{"compound": "CaGa4O7", "space_group": "C2/c", "system": "+0.8% uniaxial strain along [100]", "method": "r²SCAN", "electron effective mass m* [m₀]": 0.37}